{"formula": "polar o-phase (Pca21) HfO2 (100) film with 6 layers of metal ions and vacuum on both sides", "case": "polar axis ∥ c, double-sided HF adsorption at 1 per 25 Å² per face", "xc": "r²SCAN+rVV10", "remark": "not checked against measurements; sensitive to the arrangement of H; the k-mesh can miss a band edge", "ionisation energy (mean of both faces) [eV]": 8.00, "electron affinity (mean of both faces) [eV]": 3.05, "theoretical band gap (counting any surface states) [eV]": 4.94}
{"formula": "freestanding (112)-oriented tetragonal ZrO2 (P42/nmc) thin film with a thickness of 8 cation layers", "case": "indices based on a 3.6 × 3.6 × 5.2 Å unit cell, 1×2 in-plane supercell, no adsorbates", "xc": "r²SCAN+rVV10", "remark": "the same calculation in HSE06 missed its lab check; it may have no barrier to the lower form; only metastable; the k-mesh can miss a band edge", "ionisation energy (from the bulk band edge, face with the higher vacuum level) [eV]": 7.03, "ionisation energy (from the bulk band edge, face with the lower vacuum level) [eV]": 6.71}
{"formula": "polar o-phase (Pca21) Hf0.5Zr0.5O2 (110) film with 8 layers of metal ions and vacuum on both sides", "case": "polarization along the c axis, alternating Hf/Zr layers, coverage of 5 H2O per 37 Å² on each surface", "xc": "one-shot HSE06 on r²SCAN+rVV10 orbitals and geometries", "remark": "this method missed its lab check; some molecules are loosely bound and turn easily; sensitive to the arrangement of H; the k-mesh can miss a band edge", "ionisation energy (from the bulk band edge, mean of both faces) [eV]": 6.50}